Relaxed structures from a DFT study of these cases:
- H2 adsorbed on a full inhibitor layer of butanethiol (bound by BuSH → C4H9S* + ½ H2; 5.4 per nm²) on bare Pt(111)
- the reaction C4H9S* + H2 → BuSH + H* at a full inhibitor layer of butanethiol (bound by BuSH → C4H9S* + ½ H2; 5.4 per nm²) on bare Pt(111)

They can include metastable forms and reference structures, such as a clean host or a free molecule. Learned potentials proposed many of the starting structures, and made any amorphous part.

A slab (C36H81Pt100S9), relaxed in r2SCAN+rVV10 with the first 50 atoms held:
226
Lattice="13.878 0 0 -6.939 12.0187 0 0 0 30" pbc="T T F"
Pt 0 1.602 6
Pt 2.776 1.602 6
Pt 5.551 1.602 6
Pt 8.327 1.602 6
Pt 11.102 1.602 6
Pt -1.388 4.006 6
Pt 1.388 4.006 6
Pt 4.163 4.006 6
Pt 6.939 4.006 6
Pt 9.715 4.006 6
Pt -2.776 6.41 6
Pt 0 6.41 6
Pt 2.776 6.41 6
Pt 5.551 6.41 6
Pt 8.327 6.41 6
Pt -4.163 8.814 6
Pt -1.388 8.814 6
Pt 1.388 8.814 6
Pt 4.163 8.814 6
Pt 6.939 8.814 6
Pt -5.551 11.217 6
Pt -2.776 11.217 6
Pt 0 11.217 6
Pt 2.776 11.217 6
Pt 5.551 11.217 6
Pt 1.388 0.801 8.266
Pt 4.163 0.801 8.266
Pt 6.939 0.801 8.266
Pt 9.715 0.801 8.266
Pt 12.49 0.801 8.266
Pt 0 3.205 8.266
Pt 2.776 3.205 8.266
Pt 5.551 3.205 8.266
Pt 8.327 3.205 8.266
Pt 11.102 3.205 8.266
Pt -1.388 5.609 8.266
Pt 1.388 5.609 8.266
Pt 4.163 5.609 8.266
Pt 6.939 5.609 8.266
Pt 9.715 5.609 8.266
Pt -2.776 8.012 8.266
Pt 0 8.012 8.266
Pt 2.776 8.012 8.266
Pt 5.551 8.012 8.266
Pt 8.327 8.012 8.266
Pt -4.163 10.416 8.266
Pt -1.388 10.416 8.266
Pt 1.388 10.416 8.266
Pt 4.163 10.416 8.266
Pt 6.939 10.416 8.266
Pt 2.786 0.001 10.494
Pt -1.355 2.367 10.467
Pt 4.165 2.383 10.473
Pt -2.755 4.8 10.493
Pt 0.043 4.779 10.47
Pt 2.787 4.806 10.507
Pt 5.579 4.802 10.495
Pt 8.344 4.775 10.501
Pt -4.154 7.201 10.487
Pt 1.436 7.204 10.472
Pt 6.908 7.217 10.517
Pt 0 9.569 10.495
Pt 8.315 9.584 10.507
Pt -1.37 11.967 10.496
Pt 1.381 11.965 10.549
Pt 4.174 11.973 10.521
Pt 6.935 11.998 10.506
Pt 7.006 2.399 10.558
Pt 9.722 2.411 10.554
Pt -1.421 7.23 10.587
Pt -2.808 9.618 10.609
Pt 2.852 9.632 10.594
Pt 1.42 2.391 10.679
Pt 4.186 7.209 10.667
Pt 5.578 9.604 10.737
Pt 5.587 1.566 12.666
Pt 11.134 1.577 12.696
Pt -1.314 3.948 12.686
Pt 4.182 3.938 12.693
Pt 0.052 6.343 12.711
Pt 8.354 6.312 12.655
Pt 1.443 8.74 12.707
Pt -5.525 11.185 12.703
Pt -4.064 8.77 12.834
Pt -0.012 11.094 12.848
Pt -2.793 11.182 12.846
Pt 8.324 1.535 12.887
Pt 0.058 1.598 12.874
Pt 2.79 1.591 12.943
Pt 6.983 3.9 12.88
Pt 9.79 3.91 12.901
Pt -2.667 6.341 12.87
Pt 2.849 6.39 12.888
Pt 5.574 6.381 12.917
Pt -1.326 8.666 12.928
Pt 6.953 8.816 12.947
Pt 2.817 11.157 12.95
Pt 1.428 3.928 12.95
Pt 5.599 11.139 12.987
Pt 4.183 8.778 13.12
S 8.449 8.187 14.548
S 12.86 0.682 14.638
S 5.995 4.929 14.643
S 8.815 0.307 14.745
S 3.539 0.383 14.734
S 10.384 5.223 14.695
S 1.698 5.44 14.65
S -0.837 9.95 14.75
H 5.853 1.048 15.097
H 0.98 8.386 15.082
S 3.794 8.658 15.339
H -1.875 3.538 15.394
H 3.519 4.096 15.52
H 4.692 2.271 15.633
H 9.681 2.369 15.588
H -1.264 5.191 15.594
H -4.426 10.122 15.631
C 4.922 1.202 15.652
C -2.133 4.543 15.741
H 8.075 5.638 15.72
C 0.515 9.165 15.696
H 6.083 8.11 15.819
H -6.138 11.533 15.76
H 10.831 1.055 15.868
C 9.78 1.337 15.929
C 2.888 4.877 15.942
H 1.261 9.945 15.859
C 0.212 0.401 15.989
H 0.877 1.268 15.954
C -4.961 9.241 15.991
C 7.065 5.406 16.055
H 3.503 5.766 16.127
H 5.772 9.823 16.058
C 5.365 8.822 16.231
H -3.231 8.023 16.356
H 6.604 6.313 16.458
H 7.988 9.54 16.482
H 7.606 3.433 16.719
H -0.7 7.779 16.811
C -4.11 8.378 16.907
H 1.723 3.434 17.039
C 0.013 8.591 17.01
C 5.041 0.687 17.078
C 7.024 4.288 17.085
H -1.54 11.669 17.066
H 5.991 3.934 17.194
C 2.146 4.435 17.19
C -2.616 4.553 17.184
H 9.198 7.484 17.192
H 2.5 10.993 17.202
C 13.328 0.318 17.3
C 9.208 1.111 17.321
H 8.115 1.199 17.284
H 10.405 3.877 17.283
H 1.701 7.292 17.281
H 5.781 11.426 17.321
H 12.616 1.151 17.35
H 1.295 5.101 17.367
H -2.984 5.554 17.437
H 3.025 0.082 17.496
H 5.827 1.281 17.564
H -0.532 9.359 17.575
C 5.106 8.555 17.708
H 3.324 1.781 17.763
H 4.655 7.56 17.814
C 1.181 8.071 17.847
C 3.761 0.785 17.897
H -1.102 3.188 17.891
H -2.954 9.903 17.874
C 2.65 11.79 17.939
H 9.557 1.922 17.974
H 1.911 8.877 17.967
H -0.708 4.877 18.105
H 4.361 9.266 18.086
H 3.938 3.846 18.244
C -1.529 4.157 18.176
H 7.122 7.952 18.171
C -3.669 9.125 18.161
H 3.722 11.793 18.159
C 3.044 4.455 18.425
H 8.594 5.008 18.38
C 0.341 0.372 18.534
H 0.946 1.284 18.496
C 7.533 4.743 18.45
H 6.791 9.638 18.501
H -5.885 11.558 18.514
H 3.403 5.481 18.576
C 6.362 8.633 18.57
H -4.528 9.642 18.604
H 7.007 5.663 18.732
H -2.202 7.649 18.77
H 0.791 11.427 18.991
H 0.054 6.722 19.128
C 0.76 7.553 19.213
C -3.051 8.191 19.192
C 1.862 11.493 19.206
H 7.82 2.754 19.278
C 3.995 0.514 19.375
C 7.321 3.692 19.532
H -3.784 7.452 19.529
H -2.481 11.553 19.524
H 2.014 2.926 19.567
C -2.049 4.102 19.606
H 11.023 3.369 19.702
H 6.256 3.475 19.653
C 2.328 3.967 19.676
H 2.169 10.551 19.665
C 13.407 0.337 19.821
H 4.665 1.262 19.808
H 1.621 7.198 19.786
H 0.27 8.337 19.797
H 8.939 0.265 19.949
H 3.063 0.531 19.944
H 12.71 1.178 19.861
H 1.433 4.563 19.869
H -2.449 5.073 19.911
H 5.88 11.436 19.889
C 6.084 8.294 20.028
H 5.69 7.278 20.125
H -2.695 8.734 20.071
H -1.262 3.828 20.311
H 7.705 4.025 20.498
H 5.34 8.973 20.453
H 2.969 4.028 20.558
H 6.987 8.362 20.638
H 0.169 0.389 20.704

A slab (C36H83Pt100S9), relaxed in r2SCAN+rVV10 with the first 50 atoms held:
228
Lattice="13.878 0 0 -6.939 12.0187 0 0 0 30" pbc="T T F"
Pt 0 1.602 6
Pt 2.776 1.602 6
Pt 5.551 1.602 6
Pt 8.327 1.602 6
Pt 11.102 1.602 6
Pt -1.388 4.006 6
Pt 1.388 4.006 6
Pt 4.163 4.006 6
Pt 6.939 4.006 6
Pt 9.715 4.006 6
Pt -2.776 6.41 6
Pt 0 6.41 6
Pt 2.776 6.41 6
Pt 5.551 6.41 6
Pt 8.327 6.41 6
Pt -4.163 8.814 6
Pt -1.388 8.814 6
Pt 1.388 8.814 6
Pt 4.163 8.814 6
Pt 6.939 8.814 6
Pt -5.551 11.217 6
Pt -2.776 11.217 6
Pt 0 11.217 6
Pt 2.776 11.217 6
Pt 5.551 11.217 6
Pt 1.388 0.801 8.266
Pt 4.163 0.801 8.266
Pt 6.939 0.801 8.266
Pt 9.715 0.801 8.266
Pt 12.49 0.801 8.266
Pt 0 3.205 8.266
Pt 2.776 3.205 8.266
Pt 5.551 3.205 8.266
Pt 8.327 3.205 8.266
Pt 11.102 3.205 8.266
Pt -1.388 5.609 8.266
Pt 1.388 5.609 8.266
Pt 4.163 5.609 8.266
Pt 6.939 5.609 8.266
Pt 9.715 5.609 8.266
Pt -2.776 8.012 8.266
Pt 0 8.012 8.266
Pt 2.776 8.012 8.266
Pt 5.551 8.012 8.266
Pt 8.327 8.012 8.266
Pt -4.163 10.416 8.266
Pt -1.388 10.416 8.266
Pt 1.388 10.416 8.266
Pt 4.163 10.416 8.266
Pt 6.939 10.416 8.266
Pt 2.78 0.003 10.493
Pt -1.358 2.368 10.468
Pt 4.162 2.387 10.474
Pt 6.998 2.401 10.548
Pt -2.757 4.8 10.492
Pt 0.044 4.78 10.468
Pt 2.788 4.81 10.51
Pt 5.573 4.812 10.495
Pt 8.341 4.779 10.506
Pt -4.157 7.2 10.489
Pt 1.439 7.203 10.472
Pt 6.911 7.22 10.523
Pt -0.003 9.57 10.491
Pt 8.311 9.585 10.509
Pt -1.376 11.969 10.497
Pt 1.376 11.973 10.547
Pt 4.167 11.976 10.52
Pt 6.931 12.002 10.506
Pt 9.718 2.417 10.557
Pt -1.422 7.232 10.579
Pt -2.813 9.618 10.609
Pt 2.85 9.632 10.586
Pt 1.417 2.395 10.679
Pt 4.192 7.214 10.685
Pt 5.578 9.609 10.737
Pt 5.581 1.57 12.667
Pt 11.122 1.581 12.7
Pt -1.312 3.951 12.681
Pt 4.176 3.951 12.698
Pt 0.053 6.348 12.705
Pt 8.354 6.311 12.669
Pt 1.435 8.742 12.7
Pt -5.54 11.188 12.702
Pt -4.077 8.772 12.831
Pt -0.039 11.096 12.84
Pt -2.808 11.184 12.846
Pt 0.06 1.6 12.879
Pt 2.787 1.596 12.94
Pt 8.319 1.561 12.892
Pt 6.961 3.91 12.854
Pt 9.795 3.919 12.914
Pt -2.666 6.345 12.858
Pt 2.857 6.403 12.898
Pt 5.583 6.391 12.943
Pt -1.334 8.665 12.923
Pt 2.78 11.16 12.928
Pt 1.429 3.936 12.952
Pt 6.936 8.834 12.956
Pt 5.57 11.156 12.98
Pt 4.174 8.791 13.13
S 8.439 8.186 14.548
S 12.828 0.7 14.626
S 1.697 5.456 14.646
S 8.759 0.276 14.723
S 3.498 0.372 14.732
S 6.021 4.902 14.668
S 10.419 5.248 14.697
S -0.84 9.937 14.753
H 5.803 1.054 15.121
H 0.958 8.345 15.076
H -1.709 3.65 15.298
S 3.793 8.799 15.356
H 10.185 2.051 15.533
H 3.527 4.131 15.529
H -1.259 5.329 15.643
C 4.865 1.189 15.67
H 4.622 2.255 15.664
C -2.068 4.596 15.718
C 0.524 9.148 15.682
H -4.396 10.09 15.657
H -6.223 11.434 15.687
H 8.117 4.501 15.752
H 5.857 7.653 15.834
H 1.293 9.913 15.809
C 9.845 1.101 15.947
C 2.878 4.898 15.948
C 0.135 0.288 15.981
H 0.812 1.144 16.04
C 7.267 5.134 16.009
H 7.608 6.171 16.009
C -4.919 9.2 16.009
H 6.019 9.397 16.031
H 10.706 0.443 16.067
H 3.478 5.792 16.154
C 5.363 8.545 16.228
H -3.171 7.988 16.31
H 8.046 9.485 16.537
H -0.661 7.787 16.852
C -4.046 8.316 16.883
H 1.648 3.459 16.969
C 0.043 8.613 17.021
C 4.972 0.655 17.09
H 8.181 1.838 17.119
C 11.307 4.441 17.144
H 9.276 7.407 17.146
H -1.577 11.649 17.069
H 6.182 3.709 17.186
H 10.502 3.699 17.163
C 2.114 4.432 17.172
H 5.667 11.213 17.196
C 13.221 0.1 17.265
C 9.096 1.249 17.266
C 6.626 4.705 17.318
H 1.784 7.388 17.299
H 1.108 11.392 17.309
H 12.517 0.934 17.376
H 1.291 5.127 17.373
H -3.018 5.385 17.481
H -3.956 11.97 17.489
H 5.734 1.263 17.599
H 5.795 5.375 17.57
H -0.51 9.39 17.566
H 3.186 1.668 17.736
C 5.076 8.388 17.714
H -0.981 3.118 17.752
C 3.675 0.698 17.889
H 9.733 1.831 17.945
H 4.445 7.503 17.865
C 1.221 8.136 17.867
H -2.888 9.813 17.894
H 2.737 11.322 17.948
C 1.827 11.935 17.929
H 1.912 8.973 18.011
C -1.471 4.03 18.114
H -0.696 4.803 18.118
H 7 7.504 18.078
H 4.488 9.241 18.077
H 3.859 3.703 18.217
H 8.483 4.048 18.179
C -3.6 9.024 18.158
C 2.996 4.35 18.415
H -5.999 11.241 18.421
C 0.221 0.045 18.509
C 7.618 4.648 18.477
C 6.35 8.255 18.542
H 6.906 9.198 18.506
H 0.82 0.961 18.56
H 3.408 5.346 18.619
H -4.457 9.527 18.622
H 8.005 5.652 18.686
H -2.135 7.526 18.718
H 0.144 6.707 19.103
C 0.802 7.574 19.218
C -2.979 8.061 19.159
C 8.21 0.066 19.337
H 7.267 0.62 19.333
C 3.902 0.457 19.374
H 1.83 2.847 19.456
H 6.658 3.03 19.546
C -1.994 3.821 19.528
H -3.712 7.315 19.481
H -2.513 11.531 19.541
H 11.128 3.031 19.556
C 2.234 3.847 19.633
C 6.991 4.055 19.731
H 5.73 11 19.743
H 4.512 1.254 19.811
H 1.669 7.256 19.802
H 0.258 8.319 19.805
H 1.079 11.11 19.79
C 6.336 11.909 19.779
H 2.961 0.417 19.927
H 12.592 0.735 19.902
H 1.394 4.506 19.864
H -2.46 4.734 19.908
H 8.908 0.605 19.985
H 6.118 4.631 20.046
H 5.539 6.923 20.043
C 6.073 7.876 19.989
H -2.614 8.578 20.05
H -1.194 3.54 20.217
H 2.874 3.795 20.516
H 5.45 8.628 20.48
H 7.696 4.031 20.564
H 6.995 7.776 20.566
H 6.967 11.855 20.668
H -0.725 10.862 21.704
H -1.091 10.31 22.04

A slab (C36H83Pt100S9), relaxed in r2SCAN+rVV10 with the first 50 atoms held:
228
Lattice="13.878 0 0 -6.939 12.0187 0 0 0 30" pbc="T T F"
Pt 0 1.602 6
Pt 2.776 1.602 6
Pt 5.551 1.602 6
Pt 8.327 1.602 6
Pt 11.102 1.602 6
Pt -1.388 4.006 6
Pt 1.388 4.006 6
Pt 4.163 4.006 6
Pt 6.939 4.006 6
Pt 9.715 4.006 6
Pt -2.776 6.41 6
Pt 0 6.41 6
Pt 2.776 6.41 6
Pt 5.551 6.41 6
Pt 8.327 6.41 6
Pt -4.163 8.814 6
Pt -1.388 8.814 6
Pt 1.388 8.814 6
Pt 4.163 8.814 6
Pt 6.939 8.814 6
Pt -5.551 11.217 6
Pt -2.776 11.217 6
Pt 0 11.217 6
Pt 2.776 11.217 6
Pt 5.551 11.217 6
Pt 1.388 0.801 8.266
Pt 4.163 0.801 8.266
Pt 6.939 0.801 8.266
Pt 9.715 0.801 8.266
Pt 12.49 0.801 8.266
Pt 0 3.205 8.266
Pt 2.776 3.205 8.266
Pt 5.551 3.205 8.266
Pt 8.327 3.205 8.266
Pt 11.102 3.205 8.266
Pt -1.388 5.609 8.266
Pt 1.388 5.609 8.266
Pt 4.163 5.609 8.266
Pt 6.939 5.609 8.266
Pt 9.715 5.609 8.266
Pt -2.776 8.012 8.266
Pt 0 8.012 8.266
Pt 2.776 8.012 8.266
Pt 5.551 8.012 8.266
Pt 8.327 8.012 8.266
Pt -4.163 10.416 8.266
Pt -1.388 10.416 8.266
Pt 1.388 10.416 8.266
Pt 4.163 10.416 8.266
Pt 6.939 10.416 8.266
Pt 2.778 0.003 10.492
Pt -1.355 2.37 10.465
Pt 4.162 2.389 10.473
Pt 6.999 2.402 10.548
Pt -2.757 4.802 10.493
Pt 0.044 4.785 10.47
Pt 2.788 4.814 10.509
Pt 5.574 4.814 10.494
Pt 8.341 4.78 10.504
Pt -4.156 7.201 10.491
Pt 1.44 7.205 10.474
Pt 6.911 7.221 10.524
Pt -0.002 9.569 10.49
Pt 8.309 9.583 10.512
Pt -1.378 11.97 10.494
Pt 1.377 11.972 10.545
Pt 4.169 11.972 10.519
Pt 6.929 12 10.506
Pt 9.718 2.416 10.553
Pt -1.421 7.232 10.582
Pt -2.816 9.618 10.609
Pt 2.851 9.632 10.589
Pt 1.418 2.396 10.674
Pt 4.192 7.216 10.69
Pt 5.578 9.606 10.75
Pt 5.582 1.574 12.663
Pt 11.128 1.581 12.688
Pt -1.314 3.953 12.682
Pt 4.179 3.954 12.695
Pt 8.355 6.316 12.667
Pt 0.054 6.353 12.712
Pt 1.439 8.745 12.705
Pt -5.54 11.186 12.702
Pt -4.078 8.773 12.842
Pt -0.022 11.107 12.828
Pt -2.81 11.19 12.841
Pt 0.062 1.601 12.874
Pt 2.788 1.599 12.937
Pt 8.322 1.557 12.894
Pt 1.428 3.936 12.943
Pt 6.967 3.911 12.852
Pt 9.793 3.92 12.905
Pt -2.662 6.347 12.867
Pt 2.859 6.405 12.902
Pt 5.584 6.393 12.948
Pt -1.335 8.674 12.917
Pt 2.789 11.164 12.936
Pt 6.939 8.83 12.972
Pt 5.575 11.156 12.987
Pt 4.174 8.792 13.146
S 12.852 0.696 14.63
S 1.696 5.448 14.638
S 8.445 8.191 14.57
S 8.781 0.283 14.735
S 3.503 0.381 14.732
S 6.029 4.899 14.666
S 10.415 5.236 14.697
S -0.856 9.986 14.718
H 1.104 8.586 15.047
H 5.812 1.058 15.103
H 10.279 2.053 15.392
H -1.952 3.477 15.436
S 3.765 8.82 15.37
H 3.565 4.158 15.492
H -1.192 5.071 15.513
C 4.88 1.189 15.662
H 4.638 2.256 15.667
C -2.11 4.519 15.729
C 0.435 9.153 15.706
H -4.394 10.093 15.689
H -6.168 11.445 15.653
H 8.089 4.471 15.807
C 9.89 1.167 15.893
C 2.876 4.876 15.935
H 5.775 7.598 15.906
C 0.172 0.28 15.966
H 0.831 1.15 16.037
C 7.253 5.137 16.027
H 7.624 6.164 16.005
C -4.936 9.211 16.036
H 6.011 9.34 16.035
H 10.715 0.481 16.089
H 3.436 5.785 16.188
H -0.735 7.432 16.166
H 1.022 9.95 16.169
C 5.318 8.526 16.261
H -3.207 7.988 16.387
H 8.02 9.512 16.54
C -0.235 8.238 16.717
H 1.763 3.312 16.908
C -4.091 8.327 16.939
H 8.244 2.08 16.952
H -1.57 11.632 17.047
C 5.003 0.646 17.078
C 2.115 4.329 17.127
C 9.147 1.496 17.178
H 6.082 3.788 17.216
C -2.539 4.648 17.183
H 1.582 7.193 17.192
H 9.22 7.425 17.2
H -1.016 8.794 17.248
H 5.764 11.14 17.192
C 13.268 0.059 17.25
H 12.517 0.853 17.345
H 10.319 4.261 17.294
C 6.56 4.77 17.329
H 1.218 4.934 17.289
H 5.746 5.478 17.531
H -2.589 5.708 17.457
H 1.114 11.688 17.478
H -3.935 12.009 17.507
H 5.788 1.235 17.573
C 0.748 7.653 17.732
C 5.006 8.448 17.749
H 3.256 1.699 17.758
H 9.8 2.15 17.773
C 3.721 0.717 17.899
H -1.569 2.853 17.853
H 4.345 7.591 17.931
C 8.792 0.273 18.013
H -0.596 4.294 18.035
H -2.988 9.867 17.951
C -1.614 3.91 18.143
H 4.436 9.334 18.056
H 2.748 11.665 18.111
H 6.881 7.509 18.224
C -3.669 9.051 18.214
H 1.881 9.44 18.21
H 3.857 3.75 18.269
H 8.306 3.998 18.317
H 0.243 6.849 18.282
C 2.948 4.346 18.406
C 0.257 0.079 18.502
H 0.84 1.006 18.512
C 7.506 4.715 18.526
H 6.857 9.235 18.512
H -5.95 11.283 18.465
H 3.287 5.374 18.586
C 6.258 8.323 18.61
H 7.997 5.685 18.662
C 1.283 8.682 18.718
H -4.546 9.523 18.673
H -2.118 7.652 18.816
C -3.014 8.122 19.229
H 0.464 9.189 19.238
H 7.349 1.234 19.318
C 3.963 0.467 19.38
C 8.26 0.634 19.392
H 1.82 2.821 19.462
H -3.701 7.322 19.518
H 1.922 8.215 19.473
H -2.464 11.533 19.538
C 2.171 3.846 19.615
C -2.063 4.035 19.592
H 6.309 3.33 19.683
H 10.807 3.631 19.726
H 12.608 0.826 19.843
H 4.59 1.253 19.812
C 6.778 4.311 19.801
H 1.292 4.47 19.799
H 5.756 11.086 19.768
C 6.357 11.998 19.769
H 3.028 0.44 19.945
H -2.086 5.082 19.904
H 8.992 1.22 19.955
H 5.986 5.023 20.044
H 1.084 11.761 19.974
C 5.933 8.078 20.076
H -2.723 8.659 20.134
H 5.333 7.172 20.194
H -1.394 3.498 20.268
H 2.784 3.854 20.519
H 5.354 8.906 20.494
H 7.455 4.256 20.655
H 6.836 7.964 20.679
H -6.901 11.99 20.668
H -0.867 10.793 21.747
H -0.814 10.071 21.912

A slab (C36H81Pt100S9), relaxed in r2SCAN+rVV10 with the first 50 atoms held:
226
Lattice="13.878 0 0 -6.939 12.0187 0 0 0 30" pbc="T T F"
Pt 0 1.602 6
Pt 2.776 1.602 6
Pt 5.551 1.602 6
Pt 8.327 1.602 6
Pt 11.102 1.602 6
Pt -1.388 4.006 6
Pt 1.388 4.006 6
Pt 4.163 4.006 6
Pt 6.939 4.006 6
Pt 9.715 4.006 6
Pt -2.776 6.41 6
Pt 0 6.41 6
Pt 2.776 6.41 6
Pt 5.551 6.41 6
Pt 8.327 6.41 6
Pt -4.163 8.814 6
Pt -1.388 8.814 6
Pt 1.388 8.814 6
Pt 4.163 8.814 6
Pt 6.939 8.814 6
Pt -5.551 11.217 6
Pt -2.776 11.217 6
Pt 0 11.217 6
Pt 2.776 11.217 6
Pt 5.551 11.217 6
Pt 1.388 0.801 8.266
Pt 4.163 0.801 8.266
Pt 6.939 0.801 8.266
Pt 9.715 0.801 8.266
Pt 12.49 0.801 8.266
Pt 0 3.205 8.266
Pt 2.776 3.205 8.266
Pt 5.551 3.205 8.266
Pt 8.327 3.205 8.266
Pt 11.102 3.205 8.266
Pt -1.388 5.609 8.266
Pt 1.388 5.609 8.266
Pt 4.163 5.609 8.266
Pt 6.939 5.609 8.266
Pt 9.715 5.609 8.266
Pt -2.776 8.012 8.266
Pt 0 8.012 8.266
Pt 2.776 8.012 8.266
Pt 5.551 8.012 8.266
Pt 8.327 8.012 8.266
Pt -4.163 10.416 8.266
Pt -1.388 10.416 8.266
Pt 1.388 10.416 8.266
Pt 4.163 10.416 8.266
Pt 6.939 10.416 8.266
Pt 2.783 0.002 10.493
Pt -1.356 2.367 10.467
Pt 4.164 2.387 10.475
Pt -2.757 4.799 10.492
Pt 0.045 4.78 10.467
Pt 2.79 4.808 10.511
Pt 5.575 4.81 10.496
Pt 8.341 4.78 10.509
Pt -4.156 7.199 10.489
Pt 1.44 7.203 10.47
Pt 6.913 7.218 10.523
Pt -0.002 9.57 10.491
Pt 8.314 9.585 10.509
Pt -1.374 11.969 10.497
Pt 1.376 11.973 10.547
Pt 4.169 11.975 10.519
Pt 6.933 12.003 10.506
Pt 7.001 2.401 10.551
Pt 9.718 2.417 10.556
Pt -1.421 7.232 10.58
Pt -2.811 9.618 10.61
Pt 2.851 9.63 10.584
Pt 1.419 2.395 10.68
Pt 4.193 7.211 10.684
Pt 5.58 9.607 10.735
Pt 5.583 1.568 12.669
Pt 11.125 1.579 12.695
Pt -1.309 3.948 12.681
Pt 4.179 3.949 12.7
Pt 0.055 6.346 12.703
Pt 8.358 6.309 12.673
Pt 1.438 8.741 12.699
Pt -5.537 11.186 12.702
Pt -4.072 8.769 12.831
Pt -0.039 11.095 12.839
Pt -2.807 11.182 12.847
Pt 0.064 1.599 12.88
Pt 2.789 1.595 12.941
Pt 8.322 1.558 12.894
Pt 6.963 3.908 12.857
Pt 9.797 3.916 12.914
Pt -2.663 6.342 12.859
Pt 2.857 6.4 12.899
Pt 5.583 6.389 12.943
Pt -1.33 8.663 12.925
Pt 2.785 11.157 12.925
Pt 1.431 3.935 12.953
Pt 6.937 8.832 12.955
Pt 5.576 11.155 12.978
Pt 4.177 8.789 13.124
S 8.441 8.179 14.544
S 12.836 0.695 14.629
S 1.7 5.454 14.648
S 8.767 0.267 14.719
S 3.501 0.371 14.732
S 6.024 4.9 14.67
S 10.42 5.244 14.696
S -0.838 9.937 14.754
H 5.809 1.04 15.121
H 0.967 8.354 15.078
H -1.718 3.639 15.307
S 3.792 8.794 15.349
H 10.235 2.012 15.53
H 3.523 4.123 15.538
H -1.258 5.316 15.648
C 4.871 1.184 15.669
H 4.636 2.252 15.659
C -2.073 4.588 15.722
C 0.526 9.15 15.687
H -4.399 10.083 15.655
H -6.217 11.426 15.693
H 8.115 4.488 15.763
H 5.864 7.665 15.841
H 1.289 9.92 15.823
C 9.861 1.076 15.947
C 0.146 0.285 15.981
H 0.828 1.138 16.032
C 2.878 4.897 15.953
C 7.268 5.128 16.015
H 7.617 6.163 16.013
C -4.92 9.191 16.007
H 6.012 9.413 16.025
H 10.7 0.392 16.083
H 3.483 5.788 16.155
C 5.362 8.557 16.226
H -3.161 7.995 16.312
H 8.044 9.473 16.534
H -0.651 7.77 16.843
C -4.044 8.309 16.881
H 1.639 3.469 16.98
C 0.041 8.604 17.019
C 4.973 0.654 17.091
H 8.215 1.887 17.092
C 11.295 4.442 17.147
H 9.285 7.393 17.132
H -1.587 11.644 17.074
H 6.174 3.716 17.199
H 10.49 3.7 17.166
C 2.11 4.441 17.179
H 5.679 11.225 17.211
C 13.234 0.112 17.268
C 9.102 1.26 17.255
C 6.619 4.712 17.324
H 1.793 7.396 17.305
H 1.012 11.462 17.313
H 12.53 0.948 17.369
H 1.29 5.142 17.375
H -3.034 5.388 17.473
H -3.96 11.987 17.494
H 5.741 1.255 17.597
H 5.787 5.386 17.563
H -0.525 9.372 17.564
H 3.195 1.685 17.727
C 5.067 8.411 17.712
H -0.996 3.127 17.782
C 3.676 0.714 17.889
H 9.755 1.818 17.939
H 4.436 7.526 17.866
C 1.219 8.137 17.871
H -2.912 9.811 17.918
H 2.641 11.303 17.936
C 1.767 11.966 17.924
H 1.901 8.982 18.018
C -1.49 4.042 18.13
H -0.716 4.816 18.131
H 6.983 7.523 18.107
H 4.474 9.266 18.063
H 3.85 3.709 18.229
H 8.459 4.044 18.216
C -3.617 9.011 18.166
C 2.99 4.359 18.423
H -5.994 11.261 18.442
C 0.233 0.072 18.513
H 0.84 0.983 18.549
C 7.602 4.667 18.491
H 6.894 9.226 18.504
H 3.404 5.354 18.626
C 6.334 8.286 18.552
H -4.486 9.497 18.627
H 8.004 5.669 18.678
H -2.138 7.526 18.724
H 0.152 6.699 19.103
C 0.802 7.571 19.22
C -2.993 8.044 19.163
C 8.175 0.137 19.337
H 7.282 0.768 19.341
C 3.9 0.485 19.376
H 1.811 2.865 19.464
C -2.026 3.85 19.541
H -3.719 7.284 19.466
H 6.603 3.095 19.593
H 11.1 3.056 19.572
C 2.223 3.862 19.641
H -2.519 11.558 19.553
H 4.513 1.282 19.806
C 6.955 4.118 19.755
H 1.67 7.261 19.806
H 0.249 8.31 19.806
H 5.731 11.062 19.764
H 0.966 11.2 19.792
C 6.344 11.967 19.785
H 2.958 0.456 19.928
H 12.608 0.801 19.89
H 1.387 4.527 19.872
H -2.502 4.765 19.903
H 8.92 0.616 19.978
H 6.091 4.718 20.049
C 6.04 7.935 20.003
H 5.491 6.993 20.069
H -2.647 8.555 20.063
H -1.232 3.585 20.242
H 2.862 3.805 20.524
H 5.426 8.705 20.477
H 7.654 4.101 20.593
H 6.956 7.831 20.589
H 6.973 11.925 20.676
